Simulation summary

SrMg2As2 (space group Pnma) by DFT (r2SCAN) -> mean atomic volume 25.0 Å³/atom
TaW₈Re₄Si₂₆ (space group I4/m, No. 87) by DFT (r2SCAN) -> mean atomic volume 13.3 Å³/atom
Cs₂Zn₃Sn₂S₈ (space group C2, No. 5) by DFT (r2SCAN) -> total magnetic moment per atom 0.00 μB per atom
Ca₂NiSn₆ (space group Fm-3m, No. 225) by DFT (r2SCAN) -> formation energy -0.25 eV atom⁻¹